compound & system & method & remark & initial-state Bader charge of Cu (no core hole) [e] & Bader charge on Cu in the core-hole state, including the charge of the hole [e] \\
\hline
clean Cu(111) & surface Cu atom (bonded to 9 Cu, and to N of the adsorbate; 0.2 Å above the adsorbate-free surface's top heavy atom; one of 2 alike) beside the adsorbed product of the step SiMe3(NMe2) → SiMe3* + NMe2*, adsorbed at a surface density of 1.14 × 10¹⁴ per cm² & r2SCAN on r2SCAN+rVV10 geometries & the product may have lower forms & 0.18 & 0.67 \\